Computed values

Calculations on an O atom (bonded to 1 Ga and 3 Zn; 2.74 Å from the defect) at interstitial H (charge -1; as a hydroxyl; nearest metals Zn at 2.3 Å, Ga at 2.4 Å, Zn at 2.7 Å, In at 2.8 Å and Ga at 2.8 Å) in amorphous indium gallium zinc oxide with an atomic ratio of In:Ga:Zn = 3:1:2 with r2SCAN (remark: such values missed their lab check; a learned potential made the glass; it may ionize in a larger cell; metals trap two of the electrons, and in HSE06 such forms are almost never as stable as charge +1; includes a lasting rearrangement of the glass) yield an oxygen-17 quadrupolar coupling C_Q of -2.18 MHz and an electric-field-gradient (EFG) asymmetry η of 0.26. With HSE06 on r²SCAN geometries, we obtain for an O atom (bonded to 1 In and 2 Ga; 3.05 Å from the defect) at an O vacancy holding one H (charge -1; as H on metal; the missing O was bonded to 1 In and 2 Ga; nearest metals Ga at 1.7 Å, Ga at 1.8 Å, In at 2.5 Å, Ga at 3.4 Å and Zn at 3.4 Å) in a-InGaZnO4 (cooling rate 270 K/ps) (remark: such values missed their lab check; a learned potential made the glass; metals trap two of the electrons, and in HSE06 such forms are almost never as stable as charge +1; includes a lasting rearrangement of the glass) an oxygen-17 quadrupolar coupling C_Q of 5.29 MHz. Calculations on an O atom (bonded to 1 Ga and 3 Zn; 3.67 Å from the defect) at interstitial H (charge +1; as a hydroxyl; nearest metals Zn at 2.5 Å, Zn at 2.5 Å, Zn at 2.5 Å, In at 2.6 Å and In at 2.7 Å) in amorphous indium gallium zinc oxide with an atomic ratio of In:Ga:Zn = 2:1:2 with HSE06 on r²SCAN geometries (remark: such values missed their lab check; a learned potential made the glass; the structure isn't a minimum in HSE06) yield an oxygen-17 quadrupolar coupling C_Q of 2.76 MHz. Calculations on an O atom (bonded to 1 In, 1 Ga and 1 Zn at 1.84 to 2.17 Å) in amorphous In-Ga-Zn oxide (In:Ga:Zn = 2:2:1) (defect-free, quenched sample 3) with HSE06 on r²SCAN geometries (remark: such values missed their lab check; a learned potential made the glass; the sign means little, as η is near 1) yield an oxygen-17 quadrupolar coupling C_Q of 3.79 MHz. Calculations on an O atom (bonded to 3 In and 1 Zn; 3.55 Å from the defect) at interstitial H (charge -1; as a hydroxyl; nearest metals In at 2.5 Å, Zn at 2.7 Å, In at 2.7 Å, In at 2.8 Å and In at 3.1 Å) in amorphous indium gallium zinc oxide with an atomic ratio of In:Ga:Zn = 3:1:1 with LAK on r²SCAN geometries (remark: such values missed their lab check; a learned potential made the glass; it may ionize in a larger cell; metals trap two of the electrons, and in HSE06 such forms are almost never as stable as charge +1; includes a lasting rearrangement of the glass) yield an oxygen-17 quadrupolar coupling C_Q of 2.54 MHz. Calculations on an O atom (bonded to 2 In and 2 Zn; 2.49 Å from the defect) at an O vacancy holding one H (charge -1; as H on metal; the missing O was bonded to 3 In and 1 Zn; nearest metals In at 1.9 Å, In at 2.2 Å, In at 2.2 Å, In at 2.4 Å and Zn at 2.9 Å) in amorphous indium gallium zinc oxide with an atomic ratio of In:Ga:Zn = 4:2:3 with r2SCAN (remark: such values missed their lab check; a learned potential made the glass; it may ionize in a larger cell; metals trap two of the electrons, and in HSE06 such forms are almost never as stable as charge +1; the sign means little, as η is near 1) yield an oxygen-17 quadrupolar coupling C_Q of 2.88 MHz and an electric-field-gradient (EFG) asymmetry η of 0.96. Calculations on an O atom (bonded to 1 In and 3 Zn; 2.81 Å from the defect) at an O vacancy holding one H (charge +1; as H on metal; the missing O was bonded to 2 In and 2 Zn; nearest metals Zn at 1.8 Å, Zn at 2.3 Å, In at 2.5 Å, In at 2.6 Å and Zn at 2.8 Å) in amorphous In-Zn oxide (In:Zn = 1:3) with r2SCAN (remark: such values missed their lab check; a learned potential made the glass) yield an oxygen-17 quadrupolar coupling C_Q of 0.95 MHz and an electric-field-gradient (EFG) asymmetry η of 0.36. With HSE06 on r²SCAN geometries, we obtain for an O atom (bonded to 3 In; to 2 In and 1 Ga without the defect; 2.79 Å from the defect) at an O vacancy holding one H (charge -1; as H on metal; the missing O was bonded to 3 In and 1 Zn; nearest metals In at 1.7 Å, Zn at 2.1 Å, In at 2.5 Å, In at 2.6 Å and In at 3.4 Å) in amorphous In-Ga-Zn oxide (In:Ga:Zn = 5:1:3) (remark: such values missed their lab check; a learned potential made the glass; it may ionize in a larger cell; metals trap two of the electrons, and in HSE06 such forms are almost never as stable as charge +1) an oxygen-17 quadrupolar coupling C_Q of 6.19 MHz. Calculations on an O atom (bonded to 2 In and 2 Zn; 3.00 Å from the defect) at interstitial H (charge -1; as a hydroxyl; nearest metals Zn at 2.1 Å, Zn at 2.3 Å, Ga at 2.3 Å, In at 2.7 Å and In at 3.0 Å) in amorphous indium gallium zinc oxide with an atomic ratio of In:Ga:Zn = 2:1:1 with HSE06 on r²SCAN geometries (remark: such values missed their lab check; a learned potential made the glass; it may ionize in a larger cell; metals trap two of the electrons, and in HSE06 such forms are almost never as stable as charge +1) yield an oxygen-17 quadrupolar coupling C_Q of -2.66 MHz. Calculations on an O atom (bonded to 1 In, 1 Ga and 1 Zn; 2.44 Å from the defect) at interstitial H (charge -1; as a hydroxyl; nearest metals Zn at 2.4 Å, Zn at 2.4 Å, Ga at 3.1 Å, In at 3.4 Å and Ga at 3.4 Å) in amorphous indium gallium zinc oxide with an atomic ratio of In:Ga:Zn = 1:1:4 with HSE06 on r²SCAN geometries (remark: such values missed their lab check; a learned potential made the glass; metals trap two of the electrons, and in HSE06 such forms are almost never as stable as charge +1) yield an oxygen-17 quadrupolar coupling C_Q of 4.81 MHz. With LAK on r²SCAN geometries, we obtain for an O atom (bonded to 3 In and 1 Zn; 3.87 Å from the defect) at an O vacancy (charge 0; the missing O was bonded to 3 In and 1 Ga; nearest metals In at 1.4 Å, Ga at 2.1 Å, In at 2.3 Å, In at 2.6 Å and Zn at 3.3 Å) in amorphous indium gallium zinc oxide with an atomic ratio of In:Ga:Zn = 3:2:1 (remark: such values missed their lab check; a learned potential made the glass; it may ionize in a larger cell) an oxygen-17 quadrupolar coupling C_Q of 3.59 MHz. Calculations on an O atom (bonded to 3 In and 1 Ga; to 3 In without the defect; 3.38 Å from the defect) at an O vacancy (charge +2; the missing O was bonded to 3 In and 1 Ga; nearest metals Ga at 1.9 Å, In at 2.3 Å, In at 2.5 Å, In at 2.5 Å and In at 3.4 Å) in In-Ga-O in the amorphous phase (In:Ga at. ratio 3:1) with HSE06 on r²SCAN geometries (remark: such values missed their lab check; a learned potential made the glass; includes a lasting rearrangement of the glass) yield an oxygen-17 quadrupolar coupling C_Q of -1.89 MHz. Calculations on an O atom (bonded to 3 Ga at 1.80 to 2.14 Å) (the higher in coupling of 2 such) in amorphous Ga2O3 (defect-free, quenched sample 4) with r²SCAN with semicore states (remark: such values missed their lab check; a learned potential made the glass) yield an oxygen-17 quadrupolar coupling C_Q of 5.43 MHz. Calculations on an O atom (bonded to 4 In at 2.15 to 2.22 Å) in amorphous indium gallium zinc oxide with an atomic ratio of In:Ga:Zn = 4:1:1 (defect-free, quenched sample 1) with r²SCAN with semicore states (remark: such values missed their lab check; a learned potential made the glass) yield an oxygen-17 quadrupolar coupling C_Q of -1.85 MHz. Calculations on an O atom (bonded to 1 In and 2 Ga; 2.62 Å from the defect) at an O vacancy holding two H (charge +2; as one H on metal and a hydroxyl; the missing O was bonded to 1 In and 3 Ga; nearest metals Ga at 1.9 Å, Ga at 2.2 Å, Ga at 2.3 Å, In at 2.5 Å and Ga at 3.6 Å) in amorphous In-Ga oxide (In:Ga = 1:5) with LAK on r²SCAN geometries (remark: such values missed their lab check; a learned potential made the glass) yield an oxygen-17 quadrupolar coupling C_Q of 5.42 MHz. With r2SCAN, we obtain for an O atom (bonded to 2 In and 2 Zn; 3.06 Å from the defect) at an O vacancy (charge 0; the missing O was bonded to 3 In; nearest metals In at 1.8 Å, In at 1.9 Å, In at 2.7 Å, Zn at 3.0 Å and Zn at 3.3 Å) in In-Zn-O in the amorphous phase (In:Zn at. ratio 1:1) (remark: such values missed their lab check; a learned potential made the glass) an oxygen-17 quadrupolar coupling C_Q of 2.98 MHz and an electric-field-gradient (EFG) asymmetry η of 0.69.